Computed values

orthorhombic (Pca2_1) Hf0.5Zr0.5O2(001) ferroelectric capacitor with C-terminated TiC(111) electrodes at zero bias, 8 cation planes thick, ordered alloy, rock-salt TiC strained to fit the film, single domain, polarization counted from cubic fluorite / PBEsol with a finer k-mesh on r2SCAN+rVV10 geometries (remark: the same calculation in r2SCAN+rVV10 missed its lab check; an electrode reconstructed; an interface reacted; includes any change in the interface's bonding) / ferroelectric modulation of the electron barrier height (polarisation away from minus towards the electrode): -0.47 eV
amorphous In-Ga oxide (In:Ga = 2:1), O atom (bonded to 3 In and 1 Ga; 3.12 Å from the defect) at interstitial H (charge +1; as a hydroxyl; nearest metals In at 2.5 Å, In at 2.6 Å, Ga at 2.6 Å, In at 3.0 Å and In at 3.3 Å) / DFT (r2SCAN) (remark: such values missed their lab check; a learned potential made the glass) / C_Q(¹⁷O): -1.85 MHz / asymmetry parameter of the nuclear quadrupole interaction: 0.64
trivalent carbon defect bonded to three silicon atoms near the interface of SiO2 on the polar faces of 4H-SiC, 0.8 Å into the 4H-SiC from interface 2, the C face, (000-1), of 4H-SiC against SiO2, total charge +1, reaction: C-H → bare C + H in a nearby bond / HISS (remark: one path at one site in one model; the products have a lower arrangement; the same calculation in HSE06 missed its lab check) / energy of the transition state relative to the final state: 0.79 eV
Zr–O bond cleavage in the zirconium silicate cluster model Zr(OSiH3)2(OH)–OSiH3 by HF with H3O⁺ in aqueous solution, 3 further explicit waters, etchant at 1 mol/L, its parts already together, a path on which the metal first binds the new group / ωB97M-V/C-PCM//B3LYP-D4 (remark: this method missed its lab check; the change with temperature is unreliable; the metal has fewer neighbors than in many solids, so may react far more easily than its film; the metal may hold too few waters; ωB97M-V's barriers on metals are below measured ones; forms with a further bridge, which can be much lower, were left out) / log₁₀(k_TST/s⁻¹) per bond (80 °C, [preassociated etchant] = 1 M): 8.6
the reaction Si2H6* → SiH3SiH2* + H* on Mo(110) precovered with 6.2 I per nm², 1.12 nm² cell / harmonic transition-state theory on RPBE//rev-vdW-DF2 (remark: any barrier to entering the layer is left out; the saddle is mainly another motion than the bond's breaking; may be too fast, as any rise to the separated fragments isn't counted; a reactant or product has no intact minimum) / log10 of the reactive sticking coefficient at 300 °C, neglecting site blocking by the layer: -12.1
iridium monosilicide (space group Pnma), vacancy-assisted tantalum migration, on Ir's site, paired with a vacancy of Ir, axes b < a < c / RPBE on r2SCAN geometries (remark: the same calculation in r2SCAN missed its lab check; an upper bound) / Q at fixed vacancy concentration: 2.82 eV
a single W adatom at a close-packed step of Ir(100) / r2SCAN+rVV10 (remark: the adatom is metastable, as it's lower once it enters or rearranges the surface) / total-energy difference, adatom at the base of the step minus adatom on the terrace: -0.301 eV
the aqueous cleavage of the Si-O bond of Si(OH)3-OC(O)CH3 (a cluster model of deposited SiO2) by water (helped by H3PO4), 3 further explicit waters, etchant at 1 mol/L, associative path / LC-ωPBE-D3(BJ)/SMD//B3LYP-D4 (remark: this method missed its lab check) / reactant-complex free energy at 25 °C, referenced to the free reactants: 10.5 kJ mol⁻¹ / free-energy difference at 25 °C (first intermediate, an adduct, minus separated reactants): 40.4 kJ mol⁻¹ / G(INT2, adduct) − G(separated reactants) at 25 °C: 33.1 kJ mol⁻¹ / free energy at 25 °C of the third activated complex (cleavage of the Si-O bond) with the separated reactants taken as zero: 47.6 kJ mol⁻¹ / ΔG(separated reactants → product complex) at 25 °C: -6.5 kJ mol⁻¹
(0001)-oriented wurtzite-type Al0.67Sc0.33N between Ru(0001) electrodes at zero bias, 8 cation planes thick, ordered alloy with zigzag chains of the rarer cation, hcp Ru strained to fit the film, abrupt single-domain model, with 1/3 N removed for each outermost cation at its top interface, polarized toward the top interface / PBEsol with a finer k-mesh on r2SCAN+rVV10 geometries (remark: the same calculation in HSE06 missed its lab check) / n-type Schottky barrier with polarisation pointing away from the interface: 1.09 eV / electron injection barrier at the electrode to which the polarization points: 0.61 eV / p-type SBH (polarization away from the interface): 1.62 eV / Φ_p (P pointing toward the interface): 2.11 eV
ferroelectric orthorhombic hafnium dioxide, carbon-fluorine pair (CO–FO), charge +2, spin 1/2, on the O site with 3 Hf at a mean 2.10 Å and the O site with 3 Hf at a mean 2.10 Å, about C1 symmetry, nucleus: Hf with 6 O at 2.04 to 2.26 Å and 1 C at 2.47 Å, 2.47 Å from the atom with the most spin / r2SCAN on HSE06 geometries (remark: the electron may be partly the host's own) / net spin within the atom's Voronoi cell: 0.067 electrons
clean Al(111) surface, Sn atom (bonded to 2 N, and to Al of the surface) of intact adsorbed Sn(NMe2)4, coverage 0.91 per nm² / PBEsol ΔSCF on r2SCAN+rVV10 geometries (remark: its lab check passed, but had no case like this; partly dissociated, with a bond stretched by over 18%; its calibration, in a metal, may not carry over; at best metastable, as a reacted form is lower) / BE(Sn 3d5/2) relative to the Fermi edge with single-line experimental calibration: 485.24 eV
gas-phase silylation WH2Cp2 + Si2Cl6 → WH(SiCl3)Cp2 + SiHCl3 / PBE0-D3(BJ)//ωB97X-D3(BJ) (remark: not checked against measurements; part of the path wasn't followed, so the barrier may be higher) / enthalpy of the singlet transition state relative to the separated reactants at 298 K: 60.3 kJ mol⁻¹
an O vacancy near the interface of amorphous La2O3 on amorphous SiO2, 2.4 Å into the amorphous La2O3 from interface 1, at a site bonded to 3 La / hybrid DFT (HSE06) (remark: one site in one model) / net spin magnetic moment in charge state 0: 0.00 μB / minimum La–La distance across the vacancy (q = 0): 4.02 Å
V_S–O complex near the a-SiO2/1L-MoS2 interface, 1.5 Å into the monolayer MoS2 from interface 1 / HISS (remark: one site in one model; not checked against measurements) / energy gain on capture of a free O atom (positive if bound) without change of the charge state 0: 6.64 eV / E_b relative to an isolated O atom (positive if bound), E_F at the valence-band maximum of monolayer MoS2: 6.64 eV / binding energy (positive if bound) relative to a free O atom, Fermi level at mid-gap of monolayer MoS2: 6.64 eV
fluorinated beta-Ga2O3(010), 11.6 F/nm², ligand transfer F* + Al(CH3)3 → CH3* + AlF(CH3)2, which hands CH3 to a top Ga atom (originally bonded to 3 F and 2 O), 1.37 nm² cell / ωB97M-V//r2SCAN+rVV10 (remark: r2SCAN+rVV10 missed its lab check on barriers; a bond has opened before the start, over an unknown barrier; the saddle may be that of another motion; the surface is metastable, as it has a lower form) / TS energy relative to separated reactants: -2.14 eV / reverse activation energy from the adsorbed products: 0.71 eV
formation of RhH(O)(PF3)3 and N2 from RhH(PF3)3 and N2O by gas-phase O-atom transfer / ωB97X-D3(BJ) / entropy of activation at 298 K and 1 bar (singlet pathway, from separated reactants): -130.1 J/(mol K) / ZPE contribution to ΔH‡ relative to the separated reactants on the singlet surface: -8.0 kJ mol⁻¹
ordered inverse spinel zinc orthostannate (space group P4122), barium-for-zinc substitution (BaZn), on the 4c site with 4 O neighbours at a mean 1.99 Å / hybrid DFT (HSE06) (remark: a charge may not be stable) / emission FWHM at 300 K for electron capture in charge state +1: 0.52 eV
a parallel bilayer of GaS sliding from AbbA BccB to AbbA CaaC stacking, at -2% biaxial strain, sites lettered from the bottom, anions in capitals / r2SCAN+rVV10 (remark: not checked against measurements) / shear domain wall energy (Frenkel-Kontorova model): 0.695 eV/nm / γ_DW (tensile, Frenkel-Kontorova): 1.164 eV/nm / Frenkel–Kontorova width of a tensile-type domain wall: 7.94 nm
H diffusion into the Rh(100) surface, the most weakly bound atom of an adsorbed layer of 15.5 H atoms/nm² (9 per cell), with the others left on the surface, from its most stable site up to 2.15 Å deep to that 2.15 to 4.3 Å deep, no tunneling / BEEF-vdW + harmonic transition-state theory on rescaled rev-vdW-DF2 geometries and vibrations (remark: not checked against measurements) / log₁₀[k(200 °C)/s⁻¹]: 8.2 / log₁₀[k(300 °C)/s⁻¹]: 9.0 / log₁₀[k(400 °C)/s⁻¹]: 9.5
fluorinated monoclinic HfO2(-111), with 18.3 F per nm², reaction Hf* + 4 F* + 4 CH3COOH(g) → Hf vacancy + Hf(CH3COO)4(g) + 4 HF(g) at a top Hf atom (originally bonded to 6 F; already out on the surface, 6.3 Å from its lattice site), in a rebuilt form of the surface, 1.31 nm² cell / RPBE//r2SCAN+rVV10 (remark: r2SCAN+rVV10 missed its lab check on which materials etch; the surface has many rebuilt forms, and lower ones may exist; the surface is metastable, as it has a lower form) / overall reaction energy per removed atom: 2.31 eV
noncrystalline SiO2 with a mixed termination of Me3SiO (2.1 per nm²) and OH (2.1 per nm²), etch step (*O)3Si(OSi(CH3)3) + HF(g) + HF(g) → (*O)2SiF(OSi(CH3)3) + *OH + HF(g) (HF breaking the Si-O back bond, with a second HF as the proton's relay), at the Si that starts bonded to O at 1.60, O at 1.60, O at 1.66 and O at 1.66 Å, whose 1.66 Å bond breaks, 1.45 nm² cell / transition-state theory on HSE06-D3(BJ)//r2SCAN+rVV10 (remark: r2SCAN+rVV10 missed its lab check on barriers; one patch of a glass that a learned potential made; one site of one small amorphous model; the reference surface relaxed to a lower form) / log₁₀ of the surface reaction rate constant k (s⁻¹) from the adsorbed state at 25 °C: -4.3 / log₁₀ of the surface reaction rate constant k (s⁻¹) from the adsorbed state at 250 °C: 2.2 / log₁₀ of the surface reaction rate constant k (s⁻¹) from the adsorbed state at 600 °C: 5.7
reaction Si3H8* → SiH3SiH2SiH2* + H* on Si-terminated tetragonal MoSi2(112) precovered with 3.6 (Cp) per nm², 1.65 nm² cell / RPBE//rev-vdW-DF2 (remark: the layer rearranges into a higher form than its reference, and a lower one may exist; the search may have missed a lower arrangement of the layer) / reverse activation barrier from the separately adsorbed products: 1.15 eV / transition-state energy referenced to the vapor-phase reactant: 2.10 eV
extra B atom at an interstitial site in a stack of amorphous HfO2 between TiN(001) electrodes, 1.3 Å from the electrode's outer plane at interface 1, 8.6×10¹³ per cm² / DFT (PBEsol) (remark: one site in one model; not checked against measurements) / formation energy at the electrode's Fermi level (against α-rhombohedral B): 1.38 eV
zircon (ZrSiO4), lanthanum-vacancy pair (LaZr–VO), charge -2, spin 1/2, about Cs symmetry, nucleus: O with 1 Si at 1.60 Å, 1 Zr at 2.15 Å and 1 La at 2.39 Å, 2.15 Å from the atom with the most spin / r2SCAN on HSE06 geometries / ¹⁷O NQCC: -3.34 MHz / net spin within the atom's Voronoi cell: 0.043 electrons
initially bare W(110), after adsorbing 14.2 N per nm², removal of one surface atom as W(g), 0.85 nm² cell / RPBE//r2SCAN+rVV10 (remark: not checked against measurements; a rebuilt layer, which a real surface needn't reach; an upper bound) / lowest removal energy found among the sites, with any ligands supplied by the surface: 8.16 eV
amorphous Ga-Zn oxide (Ga:Zn = 2:1), Ga atom (bonded to 5 O; 3.15 Å from the defect) at an O vacancy holding two H (charge +2; as one H on metal and a hydroxyl; the missing O was bonded to 2 Ga and 2 Zn; nearest metals Ga at 1.7 Å, Ga at 2.3 Å, Zn at 2.4 Å, Zn at 2.5 Å and Ga at 3.5 Å) / LAK on r2SCAN geometries (remark: such values missed their lab check; a learned potential made the glass) / ⁷¹Ga quadrupole coupling constant (C_Q): 16.0 MHz
a-In-Zn-O (cation ratio In:Zn = 1:1), In atom (neighbours O at 2.17, 2.20, 2.20, 2.23, 2.30 and 2.45 Å; nearest metal In at 3.03 Å), defect-free, quenched sample 5 / HSE06 ΔSCF on r2SCAN geometries (remark: not checked against measurements; a learned potential made the glass) / In 3d binding energy relative to the average for indium in the defect-free film: 0.46 eV
O interstitial (O_i) near the interface, o-Hf0.5Zr0.5O2(100) on a-SiO2, 1.6 Å into the orthorhombic Hf0.5Zr0.5O2 from interface 2, bonded to 2 Hf + 1 O + 1 Zr at charge +2, bonded to 1 Hf + 2 Zr at charge -2 / hybrid DFT (HSE06) (remark: one site in one model; includes a wider rearrangement of the stack; the defect moves or rebonds away from this site; this method missed its lab check; includes rebonding) / mass-weighted atomic displacement on charge capture or emission, ΔQ (0/-2): 21.9 amu^½ Å
clean 4H-SiC (11-20), Si atom (in Cl3Si; bonded to 3 Cl, and to C of the surface) of reacted SiCl4 (split into Cl3Si (on C and Si) and Cl (on Si)), coverage 0.93 per nm² / r2SCAN on r2SCAN+rVV10 geometries (remark: other products may be lower) / Bader charge on Si in the ground state: 2.81 e
amorphous InGaZnO_x (In/Ga/Zn molar ratio 1/3/2), O atom (of a hydroxyl; neighbours Ga at 1.88 Å (which has 5 O), Zn at 1.96 Å (4 O); H at 1.002 Å; 1.0 Å from the defect) at interstitial H (charge +1; as a hydroxyl; nearest metals Zn at 2.3 Å, Ga at 2.3 Å, Zn at 2.8 Å, Ga at 2.9 Å and Ga at 3.0 Å), 1 eV broadening, energy scale calibrated to ZnO's measured peak / LAK with a full core hole on r2SCAN geometries (remark: not checked against measurements; a learned potential made the glass; includes a lasting rearrangement of the glass) / O K-edge XAS cross section at the maximum of the sole peak: 1.75 Mb
β-Si3N4(0001) (NH2: 6.0 nm⁻², NH: 6.0 nm⁻²), band of the symmetric Si-N stretch of NH bonded to two Si (mixed with the antisymmetric Si-O stretch of O bonded to C and Si; the lower in wavenumber of 2 such; one mode per cell) at the reacting site after the step N-H* + Si(nPr)(OMe)3 → N-Si(nPr)(OMe)2* + MeOH, 1.5 nm² cell / r2SCAN+rVV10 (remark: the product may have lower forms) / average bond length for the stretching mode: 1.723 Å / k_∥ (Cartesian, interatomic, along the bond): 18.9 eV/Å² / proportion of the band due to the named motion: 19 %
the gas-phase dissociative ionization e⁻ + ZrCpBr2 → ZrBr2⁺ + Cp + 2 e⁻ / CCSD(T)//ωB97X-D3(BJ) (remark: not checked against measurements) / thermodynamic threshold energy at 0 K: 12.11 eV